Calculated properties

Calculations on the wet-etch step in which H₃PO₄ in water breaks the Si-N bond of the SiCN cluster model Si(CH₂SiH₃)(OH)₂-NHSiH₃ (3 further explicit waters, etchant at 1 mol/L, associative path) with ωB97M-V/SMD//B3LYP-D4 (remark: this method missed its lab check; ωB97M-V's Si-N barriers are far below those from measured etch rates) yield a maximum Gibbs energy rise from the reactants or any minimum to a later transition state at 25 °C of 39.3 kJ mol⁻¹, a decadic logarithm of the Eyring–Polanyi rate per bond in s⁻¹ at 25 °C with etchant at 1 mol dm⁻³ of 5.9 and a log_10 of the second-order transition-state theory rate constant per bond in M⁻¹ s⁻¹ (25 °C, dilute limit) of 5.9.